DFT results

When orthorhombic TaNiO4 in No. 65 is calculated with MACE-MPA-0 (machine-learned potential), the bulk modulus B_0 is 135 GPa.
When Ga4SbP3 in P-43m is calculated with PBEsol, the bulk modulus B_0 is 74 GPa.
We ran PBEsol on trigonal Ga3PAsSb in No. 156 and found that its bulk modulus B_0 is 65 GPa.
When hexagonal ordered Si0.5Ge0.5 in No. 194 is calculated with PBEsol, the bulk modulus B_0 is 82 GPa.